Computed values

CaZnSi<sub>2</sub>O<sub>6</sub> clinopyroxene, +0.75% shear strain between [100] and [010] | PBEsol | directionally averaged hole effective mass (harmonic mean): 2.409 m_e | strain energy: 0.098 meV per atom | shear stress component: 0.386 GPa
Cu3 Nb1 S2 Se2 in Cmm2, No. 35, +0.5% biaxial strain in the (001) plane | PBE | directionally averaged hole effective mass (harmonic mean): 0.702 m_e | strain energy: 0.232 meV per atom | ⟨σ<sub>∥</sub>⟩ (tension positive): 0.465 GPa